Calculated properties

formula & space group & case & method & remark & result \\
\hline
MgCu2-type ScAl$_{2}$ & - & (110) surface & r²SCAN & - & vacuum work function 4.2 eV \\
Mn$_{15}$GeO$_{4}$F$_{24}$ & Cm, monoclinic & - & r2SCAN+U & - & total magnetic moment per atom 0.0 μB per atom \\
TiMoPd6 & Pmm2 & - & r²SCAN & - & D$_{calc}$ 10.96 g/cc; energy relative to competing phases 43 meV atom⁻¹; cohesive energy (E$_{coh}$) 4.70 eV per atom; electronic DOS g(E$_{F}$) 0.67 per eV per atom \\
CePdSn & P-62m, hexagonal & - & r²SCAN & - & E$_{form}$ -0.9 eV per atom \\
Sr7Bi16HgO48 & P-31m & - & GGA-PBEsol & - & atomic volume 16 Å^3/atom \\
K$_{2}$In$_{2}$B$_{2}$P$_{4}$O$_{16}$(OH)$_{2}$ & P-1, triclinic & - & a fit to the RPA's screening (on r2SCAN's bands) & - & inverse screening length μ 1.42 Å⁻¹ \\
BaRu$_{2}$O$_{6}$ & P-31m, trigonal & (0001) surface, slab: large & r²SCAN & - & r²SCAN ΔE$_{ads}$(H) -0.95 eV; ΔE_CH$_{3}$* (r2SCAN) 0.34 eV; difference in adsorption energy (H minus CH$_{3}$) at the r2SCAN level -1.29 eV \\
YPt$_{2}$Zn$_{3}$ & P6/mmm, hexagonal & (30-31) surface & r²SCAN & - & surface energy σ 1.5 J m-2 \\
KBaAg$_{2}$Po$_{4}$ & I4mm, tetragonal & - & r²SCAN & - & atomic volume 34 Å^3/atom \\
LaPdCd & P-62m, hexagonal & neutral $\mathrm{V_{La}}$ & r²SCAN & - & vacancy-induced change in total magnetic moment 0.00 Bohr magnetons \\
sulvanite Cu$_{3}$NbTe$_{4}$ & P-43m, cubic & - & r2SCAN+rVV10 & - & shallow-donor binding energy in the hydrogenic effective-mass approximation 152.3 meV; hydrogenic donor radius 4.8 Å; static permittivity ε$_{s}$ in the screened Coulomb potential of a point charge 9.8 \\
Y$_{4}$SeS$_{2}$ & R-3m, rhombohedral & (10-14) surface & r²SCAN & - & vacuum work function 2.8 eV \\
thortveitite-type Ca$_{2}$As$_{2}$O$_{7}$ & - & - & HSE & - & calculated band gap E$_{g}$ 5.7 eV \\
Pm$_{15}$LuSe$_{8}$O$_{48}$ & P1, triclinic & - & r²SCAN & - & D$_{calc}$ 6.69 g/cc; energy relative to competing phases 49 meV atom⁻¹ \\
CePt2Si2 & P4/nmm & (112) surface & r²SCAN & - & surface energy σ 1.4 J m-2 \\
In$_{2}$SbS & P4/mmm, tetragonal & (101) surface & r2SCAN+rVV10 & perhaps lowered by a distortion & surface energy σ 0.5 J m-2 \\
Ag$_{2}$In$_{2}$TeS$_{3}$ & C2, monoclinic & - & an optimally tuned hybrid (PBE-based, with a spin-orbit correction) & - & calculated E$_{g}$,dir − E$_{g}$,fund (OT hybrid functional) 0.00 eV \\
Pb$_{15}$Zr$_{16}$VO$_{48}$ & P1, triclinic & (111) surface & r²SCAN & - & surface energy σ 0.8 J m-2 \\
InAl$_{2}$P$_{3}$ & Cc, monoclinic & - & r²SCAN & - & atomic volume 22 Å^3/atom \\
DyCd$_{4}$ & Imma, orthorhombic & - & r²SCAN & - & bulk modulus B 61 GPa \\
Sb4S3 & R-3m & (11-23) surface & r2SCAN+rVV10 & - & surface energy σ 0.5 J m-2 \\
Ca3Pd4P4 & Immm & - & r²SCAN & - & total magnetic moment per atom 0.0 μB per atom \\
2H-NbSe$_{2}$ & P6$_{3}$/mmc, hexagonal & spin-unpolarized & r2SCAN+rVV10 & - & E$_{form}$ -1.0 eV per atom \\
HoIrCu & Imma, orthorhombic & - & r²SCAN & - & bulk modulus B 159 GPa \\